Al(C$_{2}$H$_{5}$)F$_{2}$ adsorbate on the Al/Co-terminated CoAl(110) facet; rev-vdW-DF2; shortest bond from adsorbate Al to surface Co 2.38 Å; shortest bond from adsorbate Al to surface Al 2.83 Å; shortest bond from adsorbate F to surface Al 1.92 Å; Al-C bond length within the adsorbate 1.96 Å; C-C bond length within the adsorbate 1.53 Å; longest Al-F bond length within the adsorbate 1.84 Å